Computed values

1. Lu₅N₈TiZr₂ (C2/m, monoclinic): GGA-PBEsol volume per atom 12.1 Å3/atom
2. SrPbHg6Ti8O24 (R-3), (02-21) surface: r²SCAN γ_surf 1.07 J m⁻²
3. Se₃Te₃ (011̄2) (R3̄, rhombohedral): r²SCAN+rVV10 γ_surf 0.20 J m⁻²
4. stishovite (O₂Si) (P4₂/mnm, tetragonal): r²SCAN magnetization M 0.00 μB/atom
5. Li₂S₄SrTi (I4̄2m, tetragonal): r²SCAN formation energy from the elements -1.74 eV atom⁻¹
6. Cu₄Mo₅O₁₇ (P1̄, triclinic): r²SCAN, of the electrons alone, at long wavelengths birefringence 0.361, index of refraction 2.982
7. As₄Mg (P4₁2₁2, tetragonal): r²SCAN shear modulus μ 31 GPa, modulus of elasticity in tension 76 GPa
8. Cs2Cu7Nb3Te12 (Imm2): r²SCAN calculated density 5.59 g/cm3, ΔE vs. competing phases 0 meV atom⁻¹, cohesion energy 3.66 eV atom⁻¹
9. CsCl-type AgCl: r²SCAN+rVV10 (remark: or more) closest approach in energy of the next band to the lowest conduction band in the vicinity of the CBM 5.00 eV, CB to CB+1 separation ΔE at the CBM k-point 5.00 eV
10. LaNO₂Ti (Ima2, orthorhombic): HSE calculated E_g 2.98 eV
11. O₃₄RhTa₁₃ (P1̄, triclinic): r²SCAN+rVV10 bulk modulus 149 GPa
12. PbGe4Si3 (I-42m): r²SCAN+rVV10 shear modulus μ 51 GPa, modulus of elasticity in tension 125 GPa
13. F₃N (P6₃mc, hexagonal): r²SCAN+rVV10 magnetization M 0.00 μB/atom
14. As₄Ga₂MgSi (I4̄2m, tetragonal): Boltzmann equation in r²SCAN wave-like tunneling fraction of the lattice thermal conductivity at 300 K from the Boltzmann transport equation with r2SCAN 0.42 %, max-to-min anisotropy ratio of the phonon thermal conductivity at 300 K from r²SCAN BTE calculations 1.04, smallest eigenvalue of the κ_L tensor at 300 K (r2SCAN-BTE) 20.71 W/(m K), mean relative phonon linewidth at 300 K (BTE, r2SCAN) 0.51 %, mean κ_lat at T = 300 K obtained by solving the phonon Boltzmann equation with r2SCAN force constants 21.20 W/(m K)
15. CaCl₂ (110) (Fm3̄m, cubic): r²SCAN γ_surf 0.28 J m⁻²
16. BC₂Sc₂ (I4/mmm, tetragonal), spin-orbit: if heavy: anisotropic Eliashberg theory in r²SCAN anisotropic Eliashberg T_c (r2SCAN, with any spin-orbit correction) 0.0 K
17. CrGaV₂ (F4̄3m, cubic): r²SCAN shear modulus μ 68 GPa, modulus of elasticity in tension 172 GPa
18. AlAuSnTe₄ (I4̄, tetragonal), temperature: 300: r²SCAN+rVV10 c-axis lattice thermal conductivity at 300 K from the Boltzmann transport equation with r2SCAN 0.76 W/(m K)
19. Ge₂Ta₂Tc₅ (I4/mmm, tetragonal): r²SCAN formation energy from the elements -0.31 eV atom⁻¹
20. CrO₁₂Sr₄TiV₂ (Cmmm, orthorhombic): r²SCAN+U lowest optical phonon frequency -81 cm^-1
21. BiS₂Tl (R3̄m, rhombohedral), temperature: 600, bands: hse06, carriers: electrons, doping: 19: perturbation theory (r²SCAN) ε_∞ (AMSET input) 13.0
22. Bi₈F₆Si (I4mm, tetragonal): HSE birefringence at 193 nm from the HSE06 band structure 0.068, 193 nm refractive index calculated with the HSE06 hybrid functional 0.92
23. BiCoO₆Te (P3̄1c, trigonal): r²SCAN+U formation energy from the elements -1.31 eV atom⁻¹
24. CaGa₂Rh₃ (P6/mmm, hexagonal): GGA-PBEsol phonon-limited electrical resistivity at 300 K in the lowest-resistivity direction 9.69 μΩ-cm, electrical resistivity anisotropy ratio (max/min) 9.11, phonon contribution to the electrical resistivity at 77 K (Ziman formula) 5.14 μΩ-cm, temperature coefficient of the phonon-limited resistivity at 300 K 0.344 % per K, Drude relaxation time at 300 K 7.5 fs, DFT-PBEsol intraband plasma frequency 5.22 eV
25. Na₂Nb₄O₈Zn (R3̄m, rhombohedral): HSE formation energy from the elements -2.25 eV atom⁻¹
26. AlO₅ScTi (Pnma, orthorhombic): r²SCAN formation energy from the elements -3.45 eV atom⁻¹
27. Ca₂FGa₂GeInO₁₂Si₂ (P2₁/m, monoclinic): r²SCAN shear modulus μ 54 GPa, modulus of elasticity in tension 140 GPa
28. Cl₂Co₂O₃Te (P2₁/m, monoclinic): r²SCAN+U+rVV10 volume per atom 16.5 Å3/atom
29. Be₂Ge₂Zr₃ (Immm, orthorhombic): GGA-PBEsol resistivity ρ at 300 K 20.3 μΩ-cm
30. ordered CdMn₂Se₀.₇₅S₂.₂₅ (P4̄m2, tetragonal): HSE calculated E_g 2.06 eV
31. Au₄Se₄Si (Pban, orthorhombic): r²SCAN+rVV10 calculated E_g 0.99 eV
32. IrLa₂Te (R3̄m, rhombohedral): r²SCAN calculated E_g 0.00 eV